Crystal & Symmetry & System & Functional & Remark & Result & measured \\
\hline
orthorhombic BaCaMg₄Bi₄ & Cmmm & - & DFT-PBEsol & - & D(E) averaged from about 0.2 eV below to about 0.2 eV above E_F 0.066 states/eV per atom & - \\
rhombohedral YbBiO₂ & R3̄m & - & DFT-r2SCAN & - & D(E) averaged from about 0.2 eV below to about 0.2 eV above E_F 0.258 states/eV per atom; Fermi velocity averaged over the Fermi surface 5.742 10⁵ m/s & - \\
orthorhombic RuCo₄Si₅ & Cmmm & - & DFT-PBEsol & - & D(E) averaged from about 0.2 eV below to about 0.2 eV above E_F 0.627 states/eV per atom; spin polarization around the Fermi energy -17.64 %; largest local magnetic moment (spin contribution) 0.453 μB & - \\
tetragonal divanadium nitride (V₂N) & P4₂/mnm & - & rev-vdW-DF2 & - & D(E) averaged from about 0.2 eV below to about 0.2 eV above E_F 0.902 states/eV per atom & - \\
trigonal CaInVF₆ & P312 & ε_[0001] = +2%, uniaxial & DFT-PBEsol & - & D(E) averaged from about 0.2 eV below to about 0.2 eV above E_F 0.907 states/eV per atom; spin polarization around the Fermi energy 100 %; largest local magnetic moment (spin contribution) 1.853 μB; elastic strain energy 0.048 meV atom⁻¹; longitudinal stress in uniaxial tension (+) or compression (−) 0.358 GPa & - \\
cubic Y₆LuGaO & F4̄3m & - & DFT-r2SCAN & - & D(E) averaged from about 0.2 eV below to about 0.2 eV above E_F 0.592 states/eV per atom & - \\
tetragonal V₆Ga₂C & I4/mmm & under biaxial strain of +0.75% in the (100) plane & DFT-PBEsol & doubtful: the cells may differ in a second way, such as a distortion that only some of them made, so their differences needn't come from the stated change & D(E) averaged from about 0.2 eV below to about 0.2 eV above E_F 0.791 states/eV per atom; elastic strain energy -0.508 meV atom⁻¹; ⟨σ_∥⟩ (tension positive) 0.163 GPa & - \\
rhombohedral RuZrNbN₂ & R3m & - & DFT-r2SCAN & - & D(E) averaged from about 0.2 eV below to about 0.2 eV above E_F 0.544 states/eV per atom & - \\
Lu2ZnNi2 & Immm & -4.5% uniaxial strain along [100] & DFT-HSE06 & - & D(E) averaged from about 0.2 eV below to about 0.2 eV above E_F 0.517 states/eV per atom; elastic strain energy 11.47 meV atom⁻¹; longitudinal stress in uniaxial tension (+) or compression (−) -4.464 GPa & - \\
trigonal LiTiSe₂ & P3̄m1 & at a pressure of 4 GPa & DFT-HSE06 & - & D(E) averaged from about 0.2 eV below to about 0.2 eV above E_F 0.359 states/eV per atom; Fermi velocity averaged over the Fermi surface 5.575 10⁵ m/s & - \\
cubic BaPbScTiO₆ & F4̄3m & - & DFT-r2SCAN & doubtful & D(E) averaged from about 0.2 eV below to about 0.2 eV above E_F 0.412 states/eV per atom & - \\
monoclinic Ba₂YZrO₆ & C2/m & at a pressure of 10 GPa & DFT-r2SCAN & doubtful: the average over energy may be far from the value at the Fermi level itself, and can even change the other way & D(E) averaged from about 0.2 eV below to about 0.2 eV above E_F 1.045 states/eV per atom & - \\
PtSi & P63/mmc & - & DFT-PBEsol & - & D(E) averaged from about 0.2 eV below to about 0.2 eV above E_F 0.349 states/eV per atom; Fermi velocity averaged over the Fermi surface 8.861 10⁵ m/s; modulus of rigidity (Hill average) 57.90 GPa; Hill Young's modulus E_H 158.4 GPa; stiffness matrix element C11 245.4 GPa; stiffness matrix element C12 190.8 GPa & - \\
Ti3Mo5 & P4/mmm & +2.4% biaxial strain in the (110) plane, other dimensions held & DFT-r2SCAN & - & D(E) averaged from about 0.2 eV below to about 0.2 eV above E_F 1.135 states/eV per atom; elastic strain energy 22.29 meV atom⁻¹; ⟨σ_∥⟩ (tension positive) 8.751 GPa & - \\
monoclinic RuFeP₂ & P2₁/m & under biaxial strain of +1% in the (001) plane & DFT-PBEsol & - & D(E) averaged from about 0.2 eV below to about 0.2 eV above E_F 0.488 states/eV per atom; spin polarization around the Fermi energy -31.48 %; largest local magnetic moment (spin contribution) 0.308 μB; elastic strain energy 2.867 meV atom⁻¹; ⟨σ_∥⟩ (tension positive) 3.796 GPa & - \\
rhombohedral Mo₂W₅ & R3̄m & lattice parameters set to Ta₂W₅ values & HISS & - & D(E) averaged from about 0.2 eV below to about 0.2 eV above E_F 0.299 states/eV per atom & - \\
tetragonal SrPtCuGa₂ & P4/nmm & under biaxial strain of +1.5% in the (001) plane, other dimensions fixed & DFT-HSE06 & doubtful & D(E) averaged from about 0.2 eV below to about 0.2 eV above E_F 0.388 states/eV per atom & - \\
tetragonal ordered AlTe₀.₅S₀.₅ & P4/mmm & lattice parameters set to Hg₂TeS values & revTPSS & - & D(E) averaged from about 0.2 eV below to about 0.2 eV above E_F 0.379 states/eV per atom; Fermi velocity averaged over the Fermi surface 8.262 10⁵ m/s & - \\
A15 V3Ge & Pm-3n & +3% uniaxial strain along [110] & optB86b-vdW & - & D(E) averaged from about 0.2 eV below to about 0.2 eV above E_F 1.474 states/eV per atom & - \\
MnCo2Sn & Fm-3m & - & rSCAN & - & D(E) averaged from about 0.2 eV below to about 0.2 eV above E_F 0.398 states/eV per atom; Fermi velocity averaged over the Fermi surface 5.159 10⁵ m/s; spin polarization around the Fermi energy 27.34 %; largest local magnetic moment (spin contribution) 3.440 μB & ordered moment = 4 μB (L2_1, for Mn) \\
rhombohedral HfSTe & R3̄m & at a pressure of 8 GPa & rev-vdW-DF2 & - & D(E) averaged from about 0.2 eV below to about 0.2 eV above E_F 0.311 states/eV per atom & - \\
Fe6ZnSi & P-6m2 & - & WC & - & D(E) averaged from about 0.2 eV below to about 0.2 eV above E_F 0.868 states/eV per atom; spin polarization around the Fermi energy 3.05 %; largest local magnetic moment (spin contribution) 2.141 μB & - \\
Ge6SiC & P3m1 & -1.2% biaxial strain in the (0001) plane & DFT (LDA) & - & D(E) averaged from about 0.2 eV below to about 0.2 eV above E_F 0.093 states/eV per atom & - \\
tetragonal Sr₂HfTiSe₆ & P4mm & at a pressure of 1.5 GPa & DFT-r2SCAN & - & D(E) averaged from about 0.2 eV below to about 0.2 eV above E_F 0.132 states/eV per atom & - \\
tetragonal CuAuSn & I4/mmm & - & OFR2 & - & D(E) averaged from about 0.2 eV below to about 0.2 eV above E_F 0.301 states/eV per atom & - \\
hexagonal YNiIn & P6₃/mmc & - & DFT (LDA) & - & D(E) averaged from about 0.2 eV below to about 0.2 eV above E_F 0.685 states/eV per atom & - \\
hexagonal titanium diselenide (TiSe₂) & P6₃mc & - & rev-vdW-DF2 & - & D(E) averaged from about 0.2 eV below to about 0.2 eV above E_F 0.347 states/eV per atom; modulus of rigidity (Hill average) 20.14 GPa; Hill Young's modulus E_H 50.95 GPa; relative energy (octahedral 1T polymorph taken as zero) 9.59 meV atom⁻¹; Poisson's ratio (Voigt–Reuss–Hill average) 0.265 & - \\
rhombohedral CoPd₂Cu₄ & R3m & lattice parameters set to CoPd₂Ni₄ values & DFT-PBEsol & - & D(E) averaged from about 0.2 eV below to about 0.2 eV above E_F 0.628 states/eV per atom; spin polarization around the Fermi energy -42.11 %; largest local magnetic moment (spin contribution) 1.673 μB & - \\
tetragonal HfZrIr₂Co₂In₂ & P4̄m2 & under biaxial strain of -2.4% in the (001) plane, other dimensions fixed & HSE03 & - & D(E) averaged from about 0.2 eV below to about 0.2 eV above E_F 0.258 states/eV per atom; spin polarization around the Fermi energy 85.30 %; largest local magnetic moment (spin contribution) 1.568 μB & - \\
hexagonal Hf₃Zr₃PtSb₂ & P6̄2m & - & DFT-r2SCAN & - & D(E) averaged from about 0.2 eV below to about 0.2 eV above E_F 0.557 states/eV per atom & - \\
HfTi4N5 & Immm & +0.5% uniaxial strain along [010] & DFT-r2SCAN & - & D(E) averaged from about 0.2 eV below to about 0.2 eV above E_F 0.402 states/eV per atom; elastic strain energy 0.439 meV atom⁻¹; longitudinal stress in uniaxial tension (+) or compression (−) 2.731 GPa & - \\
monoclinic NbWMoS₆ & Cm & - & r²SCAN+rVV10 & - & D(E) averaged from about 0.2 eV below to about 0.2 eV above E_F 0.306 states/eV per atom & - \\